Calculated properties

Calculations on monoclinic C3O2Zr8 in C2/m with phonons alone in r2SCAN, at 300 K yield an electron λ_mfp (300 K, r2SCAN, any SOC correction applied) of 2.8 nm and an electron-phonon resistivity ρe-ph at T = 300 K of 90.19 μΩ·cm.

Calculations on orthorhombic CGaZr3 in Cmcm with phonons alone in r2SCAN, at 300 K yield an electron λ_mfp (300 K, r2SCAN, any SOC correction applied) of 3.7 nm and a resistivity due to phonon scattering at 300 K, calculated with the r2SCAN functional and any correction for spin-orbit interaction of 40.90 μΩ·cm.

Calculations on Mn5Si3-type Si3Zr5 with phonons alone in r2SCAN, at 300 K yield an electron λ_mfp (300 K, r2SCAN, any SOC correction applied) of 7.0 nm and an electron-phonon resistivity ρe-ph at T = 300 K of 38.58 μΩ·cm.

With the Boltzmann equation for a metal (on r2SCAN's electron-phonon coupling, with PBEsol's spin-orbit correction), we obtain for CaBi2 in Cmcm an electron λ_mfp (300 K, r2SCAN, any SOC correction applied) of 4.0 nm, a resistivity due to phonon scattering at 300 K, calculated with the r2SCAN functional and any correction for spin-orbit interaction of 90.03 μΩ·cm, a r2SCAN square-wire resistivity ρ (w = 8 nm, T = 300 K, any SOC correction included) of 92.9 μΩ·cm, a r2SCAN Drude scattering time τ of electrons at 300 K, including any SOC correction of 4.9 fs, a resistivity anisotropy ρ_max/ρ_min of 3.31 and a phonon-limited resistivity along the most conductive direction at 300 K of 67.39 μΩ·cm.